Simulation summary

At the r²SCAN+DMFT at 600 K with a fixed double counting, paramagnetic, from the conductivity under 0.5 eV level, Fe2CrAl (F-43m) (double counting: fixed, bands: r2scan, kelvin: 600, wavelength: 5000) shows a ħω_p (DMFT, σ(ω) integrated from 0 to 0.5 eV) of 3.44 eV.
At the r²SCAN+DMFT at 600 K with no U on the anions, paramagnetic, from the conductivity under 0.5 eV level, Hf1 N3 Ti2 (#71) shows a ħω_p (DMFT, σ(ω) integrated from 0 to 0.5 eV) of 6.72 eV.